DFT results

titanium solute at the Σ11[1-10](332) symmetrical tilt grain boundary in face-centered cubic copper (replacing Cu at the most compressed boundary site, coverage of one solute atom per 1.20 nm²) was studied in r2SCAN (remark: this method missed its lab check), where its impurity segregation energy with respect to the substitutional position in bulk Cu (negative = attractive) equals 0.00 eV.